First-principles data

| Crystal | Symmetry | Theory | Strong optical absorption onset E<sub>onset</sub> at 10 μm⁻¹ [eV] | Reflectivity at 589 nm [%] | Real part of the complex refractive index at 589 nm | Optical extinction coefficient at a wavelength of 589 nm | Real part of the complex refractive index at 193 nm | Optical extinction coefficient at a wavelength of 193 nm |
|---|---|---|---|---|---|---|---|---|
| Cs<sub>2</sub>TlCl<sub>5</sub> | I4mm | AM05 | 2.962 | 9.579 | 1.897 | 0.000 | 2.070 | 0.187 |